Calculated properties

InGaAl₅As₇ (R3m, #160) by PET-OMAD-S (machine-learned potential) → Hill shear modulus 33.84 GPa, Hill Young's modulus EH 86.36 GPa, c11 116.0 GPa, c12 41.82 GPa, c13 33.98 GPa, c33 126.3 GPa